When Janus PtSSe (P3m1) is calculated with PBE+D3(BJ) (remark: doubtful), the density of states within about 0.2 eV of the Fermi energy is 0.148 states/eV per atom.